[HISS] CuAgCo2(100) (space group I4/mmm), 8.9 Å film: calculated energy band gap = 0.00 eV
[r²SCAN] Al4Ga3ZnCa2 (space group P-4m2), neutral Al-on-Ga antisite (AlGa) (4-fold site), 30-atom cell: density of states within about 0.4 eV of the Fermi energy = 0.229 states/eV per atom
[r²SCAN] Ni3Pt2CoFe2 (space group P4mm), neutral Ni-on-Fe antisite (NiFe) (next to 4 Co, 4 Ni and 4 Pt), 32-atom cell: density of states within about 0.4 eV of the Fermi energy = 0.718 states/eV per atom, near-E_F spin polarization = -55.88 %, total magnetic moment per cell = 41.78 μ_B, maximum local spin moment = 3.304 μ_B
[vdW-DF-cx] Ru3Ta2 (space group I4/mmm), neutral Ta vacancy defect (VTa), 25-atom cell, Ru-rich (remark: doubtful: it includes the strain energy of another functional's geometry): ΔE_f = 2.80 eV
[r²SCAN] TiVW4N6 (space group Pm), O substituting for N (site 4 of 6), 1 in 12: density of states within about 0.4 eV of the Fermi energy = 0.472 states/eV per atom
[GGA-PBEsol] rhombohedral BiAlO3 (space group R3c), Ca substituting for Bi, 1 in 8: calculated widest DOS gap near the Fermi level E_F = 3.062 eV, calculated E_LUMO − E_HOMO = 0.000 eV
[r²SCAN] fcc Ir (space group Fm-3m): a = 3.844 angstrom, volumetric mass density = 22.48 g cm⁻³, mean NN distance = 2.718 angstrom, shortest interatomic distance = 2.718 angstrom [measured: a = 3.838 Å (fcc), density 22.42 g/cm³ (fcc, 293 K)]
[SevenNet-0 (machine-learned potential)] Al12WNb2Ti (space group Cmm2), neutral W-on-Nb antisite (WNb) (site 2 of 2), 48-atom cell, from the pure elements: ΔE_f = 0.77 eV
[optPBE-vdW] Ti5Si3 (space group P6_3/mcm), substitutional Pb impurity at the Ti site (PbTi) (8-fold site), 1 in 30 (remark: doubtful: it includes the strain energy of another functional's geometry): substitution energy E_sub = 4.39 eV
[GGA-PBEsol] GaAl3Ru4Mn4Nb4 (space group P-43m): atomic volume = 13.7 A^3/atom
[HISS] InAl4Cu3Ni2 (space group Cm) (remark: doubtful: it includes the strain energy of another functional's geometry): energy relative to the composition-weighted average of Ni2Cu3Al5 and Ni2Cu3In5 in their Cm forms = 54.48 meV per atom
[r²SCAN] UCuGe (space group P-6m2): E_form = -0.30 eV per atom
[HSE] ZrMnAgS4 (space group Imma) (remark: not the ground state): net spin moment = 0.57 μB/atom
[r²SCAN] Ni6PdCo3(010) (space group P2_1/m), 3.5 Å film: net spin moment = 1.13 μB/atom
[DFT-LDA] ZnSiN2 (space group R3m), neutral Zn self-interstitial (Zn_i), 28-atom cell, from the pure elements (remark: doubtful: it includes the strain energy of another functional's geometry): ΔE_f = 4.90 eV
[GGA-PBEsol] B2 RuV (space group Pm-3m), substitutional Ca impurity at the vanadium site (Ca_V), 1 in 16: density of states within about 0.4 eV of the Fermi energy = 1.377 states/eV per atom
[HSE] Pt (space group I4/mmm): calculated energy band gap = 0.00 eV [measured: Pt (phase not stated): band gap 0 eV (a metal, no gap)]
[r²SCAN] VNbO4 (space group Pbcn), Ni substituting for V, 1 in 8: a = 4.564 angstrom, lattice constant b = 11.62 angstrom, c lattice constant = 4.843 angstrom, average nearest-neighbor distance at the 6-coordinate dopant site = 2.027 angstrom, per-atom volume change ΔV/V_0 = -0.129 %
[EV93] CoV8 (space group I4/mmm), neutral Co-on-vanadium antisite (Co_V) (next to 1 Co and 13 V), 27-atom cell: density of states within about 0.4 eV of the Fermi energy = 1.127 states/eV per atom
[GGA-PBEsol] FeMo2CrTa2 (space group C2/m): Cr–neighbour distance averaged over the 6 closest atoms = 2.491 angstrom, Mo–neighbour distance averaged over the 6 closest atoms = 2.509 angstrom
[HSE12] Rh3Nb2Ta (space group P4/mmm), neutral O interstitial (O_i), 24-atom cell: density of states within about 0.4 eV of the Fermi energy = 0.526 states/eV per atom
[HSE] Ga5NPAs3 (space group Imm2): a = 3.832 angstrom, lattice constant b = 3.832 angstrom, c lattice constant = 26.77 angstrom, volumetric mass density = 5.224 g cm⁻³, mean NN distance = 2.309 angstrom, shortest interatomic distance = 2.124 angstrom
[MGGAC] Zr3Sn, (001) film, about 10 Å thick, with Al for the outermost Sn: workfunction = 4.15 eV
[DFT-LDA] Mo3Ta4 (space group C2/m): density of states within about 0.2 eV of the Fermi energy = 0.695 states/eV per atom
[r²SCAN] In6AlP4As3 (space group Cm), neutral Al-on-As antisite (site 1 of 3), 42-atom cell (remark: doubtful: the moment doesn't fit the electron count, so bands are partly filled on this k-mesh): total magnetic moment per cell = 0.667 μ_B, maximum local spin moment = 0.057 μ_B
[r²SCAN] AgPt2Se3 (space group P-3m1): a = 7.424 angstrom, c lattice constant = 5.247 angstrom
[r²SCAN] Li4Si2SeS5 (space group Cm): calculated energy band gap = 3.30 eV
[vdW-DF-cx] AlCoHf (space group P31m), neutral Hf-on-Al antisite (HfAl), 27-atom cell: density of states within about 0.4 eV of the Fermi energy = 0.670 states/eV per atom
[rVV10] MgNiP (space group P63/mmc), Se substituting for P, 1 in 8: density of states within about 0.4 eV of the Fermi energy = 0.453 states/eV per atom
[HSE] Sn3ZrSe8 (space group P-1), substitutional In impurity at the Sn site (InSn) (site 1 of 2), 1 in 6: calculated E_LUMO − E_HOMO = 0.000 eV
[MS-B86bl] Zn6MgSe5Te2 (space group R3m), substitutional Au impurity at the Zn site (AuZn) (site 2 of 6), 1 in 18 (remark: doubtful: the moment doesn't fit the electron count, so bands are partly filled on this k-mesh): total magnetic moment per cell = 0.556 μ_B, maximum local spin moment = 0.078 μ_B
[r2SCAN+SOC] V6IrAl (space group Pm-3), Ru substituting for Ir, 1 in 4: substitution energy E_sub = 1.04 eV